Calculated properties

Compound & Space group & expt. & Functional & Result \\
\hline
Pb3V2O8 & P21/c & formation enthalpy = -567.7 kcal/mol (powder, 298.15 K, from the elements, solution calorimetry) & r2SCAN meta-GGA & formation enthalpy -2.1 eV/atom \\
Au2AsTe & Cm & - & r2SCAN+rVV10 & elastic modulus c$_{11}$ 38.2 GPa; elastic modulus c$_{12}$ 26.7 GPa; elastic modulus c$_{13}$ 33.7 GPa; elastic modulus c$_{22}$ 116 GPa; elastic modulus c$_{23}$ 62.6 GPa; elastic modulus c$_{33}$ 78.1 GPa \\